Calculated properties

formula & space group & functional & formation energy per atom [eV atom⁻¹] \\
\hline
ScZrAu2 & P4/mmm & r2SCAN meta-GGA & -0.66 \\
cubic NiCuAuIn & F-43m, no. 216 & r2SCAN meta-GGA & -0.07 \\
monoclinic Ba6GaI5 & C2/m, no. 12 & r2SCAN+rVV10 & -1.45 \\
tetragonal LaNb2Os2 & I4/mmm, no. 139 & r2SCAN meta-GGA & -0.27 \\
tetragonal Li2Mg2RuPdSn2 & P-4m2, no. 115 & r2SCAN meta-GGA & -0.43 \\
Sr6NiIn2 & P21/c & r2SCAN meta-GGA & -0.20 \\
MgRuGa5 & P4/mmm & r2SCAN meta-GGA & -0.18 \\
cubic Cs2ReF6 & Fm-3m, no. 225 & r2SCAN meta-GGA & -2.78 \\
monoclinic Sc3Au4Zn2 & C2/m, no. 12 & r2SCAN meta-GGA & -0.69 \\
rhombohedral BaSbO3 & R-3, no. 148 & r2SCAN meta-GGA & -2.20 \\
monoclinic Sc3Zr2In4 & C2/m, no. 12 & r2SCAN meta-GGA & -0.41 \\
tetragonal SrFePdAs2 & I-4m2, no. 119 & r2SCAN meta-GGA & -0.70 \\